First-principles data

Formula; Space group; Functional; Result; experiment
MnCrIr2O5F3; Pmn21; r²SCAN+U; formation energy -1.90 eV/atom; -
chalcopyrite CuAlSe2; -; HISS; "calculated E_g (HISS) 2.83 eV; calculated excess of the smallest direct bandgap over the fundamental bandgap at the HISS level 0.00 eV"; band gap 2.67 eV (chalcopyrite)
TlCrS2; R3m; r²SCAN+rVV10; formation energy -0.85 eV/atom; -
Zr2Mo3Fe; P63/mmc; r2SCAN; formation energy -0.09 eV/atom; -
GdTl8Ge; Cmcm; r2SCAN; formation energy -0.15 eV/atom; -
ZrPtZn2; Fm-3m; r2SCAN; calculated energy band gap 0.00 eV; -
KBaPtF7; P1; r2SCAN; cell volume per atom 16.8 Å3/atom; -
RbAuS2; P4/mbm; HSE06; calculated energy band gap 2.14 eV; -
inverse perovskite Sr3SnO; -; HSE06; cell volume per atom 27.3 Å3/atom; -
Na3Ir4Ge4; I-43m; r2SCAN; "mass per unit volume 8.79 g/cm³; cohesive energy 4.67 eV/atom; electronic density of states at the Fermi level N(E_F) 0.49 per eV per atom"; -
Cs2Ni3S4; P63/mmc; HSE06; calculated energy band gap 2.38 eV; -
PbFCl-type BaIF; -; PBE0; calculated energy band gap 5.74 eV; -
BeB2; R3m; PBE; "mass per unit volume 2.24 g/cm³; formation energy ΔE_cp relative to the most competing phases -12 meV atom⁻¹; cohesive energy 5.43 eV/atom; electronic density of states at the Fermi level N(E_F) 0.04 per eV per atom"; BeB2 (hexagonal, P6/mmm): density 2.42 g/cm³ (theoretical density)
NiSiF6; R-3; r²SCAN+U; cell volume per atom 10.8 Å3/atom; -
RbInSn2; P212121; HSE06; calculated energy band gap 0.61 eV; -
SiBO3F; R3; r2SCAN; "mass per unit volume 1.05 g/cm³; formation energy ΔE_cp relative to the most competing phases 33 meV atom⁻¹; cohesive energy 6.25 eV/atom"; -
MgZrAu2; Fm-3m; PBE; magnetic moment 0.00 μB per atom; -
double perovskite Ca2MgWO6; -; r²SCAN+U; "mass per unit volume 5.52 g/cm³; formation energy ΔE_cp relative to the most competing phases -22 meV atom⁻¹"; -
Au2ReCl6; C2/m; r²SCAN+rVV10; cell volume per atom 24.4 Å3/atom; -
KVTcO5; C2/c; r2SCAN; magnetic moment 0.00 μB per atom; -
AlP; I-43d; HSE06; calculated energy band gap 1.78 eV; AlP (phase not stated): band gap 2.5 eV (at 0 or 4 K)
Sr2NbMoO6; P21/c; r²SCAN+rVV10; magnetic moment 0.00 μB per atom; -
ZnSeO3·H2O; Ama2; r²SCAN+D4; magnetic moment 0.00 μB per atom; -
K2TlBi; P63/mmc; PBE; magnetic moment 0.00 μB per atom; -
GeF4; I41/amd; r²SCAN+rVV10; magnetic moment 0.00 μB per atom; -
alpha-Hf; -; PBE; "modulus of rigidity (G) 56 GPa; modulus of elasticity in tension 143 GPa"; shear modulus 56 GPa (hcp), Young's modulus 138 GPa (hcp)
Cs3SrTlPb3; C2/m; HSE06; calculated energy band gap 0.78 eV; -
Tl3TaTe4; I-43m; r2SCAN; magnetic moment 0.00 μB per atom; -
NiIrO3; P-1; r²SCAN+U; formation energy -0.99 eV/atom; -
brownmillerite Sr2Co2O5; Ima2; r²SCAN+U; "mass per unit volume 5.24 g/cm³; formation energy ΔE_cp relative to the most competing phases 28 meV atom⁻¹"; -
CoBO3; C2221; r²SCAN+U; mass per unit volume 4.39 g/cm³; -
K3CoF6; P21/c; r²SCAN+U; cell volume per atom 15.5 Å3/atom; -